Q: What does DFT-LDA give for sodium indium lead oxide (NaInPbO4) (space group #82) (remark: doubtful: it includes the strain energy of another functional's geometry)?
A: The ΔH_f is -1.32 eV per atom.

Task: estimate the r²SCAN result for yttrium nickel aluminum germanide (Y3NiAl3Ge2) (space group #189).
Answer: density of electronic states g(E) within roughly 0.2 eV on either side of the Fermi level 0.472 states/eV per atom